crystal  symmetry  case  theory  remark  result
orthorhombic WTe2  -  -  LDA  -  mean density of states in a window of roughly ±0.4 eV centred on E_F 0.279 states/eV per atom
GeSb2Se2Te2  No. 166  Se-site P (P(Se)), 1 in every 8 substituted  PBEsol  -  mean density of states in a window of roughly ±0.4 eV centred on E_F 0.329 states/eV per atom
GaCuS2  No. 123  -  r2SCAN  -  mean density of states in a window of roughly ±0.4 eV centred on E_F 0.361 states/eV per atom
PdCo5FeMn  No. 123  -  PBEsol  -  mean density of states in a window of roughly ±0.4 eV centred on E_F 1.366 states/eV per atom; spin polarization near the Fermi level -6.68 %; largest on-site spin moment 2.802 μ_B
GaAlNP  Pmm2  -  PBEsol  doubtful  mean density of states in a window of roughly ±0.4 eV centred on E_F 0.053 states/eV per atom
ordered TiGe0.5Si1.5  No. 5  Si-site As (As(Si)) (next to 5 Si and 5 Ti), x_As = 16.7%  LDA  -  mean density of states in a window of roughly ±0.4 eV centred on E_F 0.331 states/eV per atom
ordered TaW1.5Mo0.5  No. 35  W-site Bi (Bi(W)) (next to 2 Ta and 6 W), x_Bi = 8.33%  PBEsol  -  mean density of states in a window of roughly ±0.4 eV centred on E_F 0.624 states/eV per atom
ordered Hf0.5Ti0.5Se2  No. 164  neutral H in an interstitial position (H(i)), supercell of 24 atoms  r2SCAN+D3(BJ)  doubtful  mean density of states in a window of roughly ±0.4 eV centred on E_F 0.213 states/eV per atom